Calculated properties

Calculations on a substitutional niobium impurity at the tin site in tetragonal ordered Sn0.5Si0.5O2 in No. 113 (1 out of 4) with HSE03 yield a calculated electronic gap between occupied and empty levels of 1.881 eV, a total magnetic moment per cell of 1 μB and a largest on-site spin moment of 0.781 μB.
Calculations on the neutral copper vacancy in tetragonal Cd1 Cu2 Sn1 Te4 in No. 121 (32-atom host supercell) with WC yield a calculated electronic gap between occupied and empty levels of 0.000 eV.
Calculations on a substitutional carbon impurity at the phosphorus site (next to 3 Ba and 6 Li) in trigonal Ba1 Li1 P1 in No. 157 (1 out of 9) with r2SCAN+rVV10 yield a calculated electronic gap between occupied and empty levels of 0.570 eV.
With HSEsol, we obtain for a substitutional antimony impurity at the tellurium site (site 4 of 5) in trigonal Cd5 Se1 Te5 Zn1 in No. 156 (1 out of 15) a calculated electronic gap between occupied and empty levels of 0.000 eV.